Simulation summary

Task: estimate the r2SCAN result for VMo2S4 (space group C2/m).
Answer: G 70.0 GPa, Young's modulus 170 GPa, Poisson's ratio ν 0.21, density 5.32 g/cm^3, bulk modulus 96.1 GPa and universal anisotropy 0.32

Task: estimate the r2SCAN result for Sc4BBr3Cl2 (space group C2/m).
Answer: partial DOS of Sc 3d states at EF per eV and Sc atom 0.97, partial DOS of B 2p states at EF per eV and B atom 0.050, partial DOS of Br 4p states at EF per eV and Br atom 0.037 and partial DOS of Cl 3p states at EF per eV and Cl atom 0.025